According to rev-vdW-DF2, the reaction Al(C2H5)(MeCp)* → Al(C2H5)* + (MeCp)* on Al/Sc-terminated Al3Sc(111) has an Al-C bond length in the transition state (breaking bond) of 2.30 Å, a magnitude of the TS imaginary frequency with the slab atoms held fixed of 27 1/cm, a net QTAIM charge on the adsorbate in the transition state of -0.40 e and a ZPE difference between transition state and initial state of 0.00 eV.
At the rev-vdW-DF2 level, the reaction Al(N(CH3)2)2(Cp)* → Al(N(CH3)2)2* + (Cp)* on Al-terminated θ-CuAl2(001) shows an Al-C bond length in the transition state (breaking bond) of 2.73 Å, a magnitude of the TS imaginary frequency with the slab atoms held fixed of 79 1/cm, a net QTAIM charge on the adsorbate in the transition state of -1.42 e and a ZPE difference between transition state and initial state of -0.04 eV.